formula	space group	system	functional	remark	result
ordered InSe0.5S0.5	#123	-	AM05	-	electronic DOS in a window of about ±0.4 eV centered on the Fermi energy 0.450 states/eV per atom
ordered Ta0.25Nb0.75P	#6	-	GGA-PBE	-	electronic DOS in a window of about ±0.4 eV centered on the Fermi energy 0.624 states/eV per atom
Pt2Sn3	#194	neutral V_Sn (6-fold site), 30-atom cell	GGA-PBEsol	doubtful	electronic DOS in a window of about ±0.4 eV centered on the Fermi energy 0.379 states/eV per atom
A15 Nb3Ge	Pm-3n	-	r2SCAN+rVV10	doubtful	electronic DOS in a window of about ±0.4 eV centered on the Fermi energy 0.991 states/eV per atom
Al2CuS4	-	Sn_Al (4-fold site) in a sheet, 1 in 8	AM05	-	electronic DOS in a window of about ±0.4 eV centered on the Fermi energy 0.377 states/eV per atom
Mg3Se4Sn	#221	-	GGA-PBE	-	electronic DOS in a window of about ±0.4 eV centered on the Fermi energy 0.083 states/eV per atom; isotropic shear modulus μ (Hill approximation) 33.85 GPa; polycrystalline Young's modulus (Hill) 84.63 GPa; highest Gamma-point phonon wavenumber of the calculated cell 150.0 cm-1; isotropic Poisson ratio (VRH) 0.250; isotropic aggregate VP 4.702 km s⁻¹
AsHg2I	#160	neutral Hg_I, 28-atom cell	PBE+SOC	-	electronic DOS in a window of about ±0.4 eV centered on the Fermi energy 0.211 states/eV per atom
CoPdNi4Si12	Cmmm	-	r²SCAN	-	electronic DOS in a window of about ±0.4 eV centered on the Fermi energy 0.201 states/eV per atom
Co4Cu3	#156	-	LDA	-	electronic DOS in a window of about ±0.4 eV centered on the Fermi energy 0.890 states/eV per atom; spin polarization P close to the Fermi level -41.30 %; maximum site-projected spin moment 1.531 μB
Au2In2SbSn	#38	-	LDA	-	electronic DOS in a window of about ±0.4 eV centered on the Fermi energy 0.412 states/eV per atom
Ge2Sn	#156	-	PBE+D3(BJ)	-	electronic DOS in a window of about ±0.4 eV centered on the Fermi energy 0.088 states/eV per atom
InGa3PSb3	R3m	-	GGA-PBEsol	-	electronic DOS in a window of about ±0.4 eV centered on the Fermi energy 0.055 states/eV per atom